First-principles data

[HSE06 on r²SCAN geometries] amorphous InGaZnO₄ (a-InGaZnO₄), O atom (bonded to 2 In and 1 Ga; 3.04 Å from the defect) at interstitial H (charge +1; as a hydroxyl; nearest metals In at 2.6 Å, Ga at 2.7 Å, Zn at 2.7 Å, Zn at 2.8 Å and Ga at 3.0 Å) (remark: such values missed their lab check; a learned potential made the glass; the sign means little, as η is near 1): C_Q (e²qQ/h) of ¹⁷O = -3.82 MHz
[r2SCAN meta-GGA] In-Ga-Zn oxide (amorphous, 1:1:4 metal atomic ratio), O atom (bonded to 3 In and 1 Zn; 2.29 Å from the defect) at interstitial H (charge +1; as a hydroxyl; nearest metals Zn at 2.3 Å, Zn at 2.5 Å, Zn at 2.5 Å, In at 2.6 Å and Ga at 2.7 Å) (remark: such values missed their lab check; a learned potential made the glass): C_Q (e²qQ/h) of ¹⁷O = -2.32 MHz, electric-field-gradient (EFG) asymmetry η = 0.27
[HSE06 on r²SCAN geometries] amorphous gallium zinc oxide with an atomic Ga:Zn ratio of 1:2, O atom (bonded to 1 Ga and 3 Zn; 3.34 Å from the defect) at interstitial H (charge -1; as a hydroxyl; nearest metals Zn at 2.3 Å, Zn at 2.4 Å, Ga at 2.6 Å, Ga at 2.6 Å and Ga at 2.9 Å) (remark: such values missed their lab check; a learned potential made the glass; metals trap two of the electrons, and in HSE06 such forms are almost never as stable as charge +1): C_Q (e²qQ/h) of ¹⁷O = 1.80 MHz
[HSE06 on r²SCAN geometries] In-Ga-Zn oxide (amorphous, 3:1:2 metal atomic ratio), O atom (bonded to 2 In, 1 Ga and 1 Zn; to 2 In and 1 Ga without the defect; 3.46 Å from the defect) at an O vacancy (charge 0; the missing O was bonded to 1 In, 2 Ga and 1 Zn; nearest metals In at 1.7 Å, Ga at 2.0 Å, Zn at 2.1 Å, Ga at 2.2 Å and In at 3.7 Å) (remark: such values missed their lab check; a learned potential made the glass; it may ionize in a larger cell): C_Q (e²qQ/h) of ¹⁷O = 5.03 MHz
[LAK on r²SCAN geometries] In-Ga-Zn oxide (amorphous, 2:1:3 metal atomic ratio), O atom (bonded to 3 In and 1 Zn; 3.33 Å from the defect) at an O vacancy (charge +2; the missing O was bonded to 2 In and 2 Zn; nearest metals Zn at 2.5 Å, Zn at 2.5 Å, In at 2.5 Å, In at 3.0 Å and Zn at 3.1 Å) (remark: such values missed their lab check; a learned potential made the glass): C_Q (e²qQ/h) of ¹⁷O = 2.54 MHz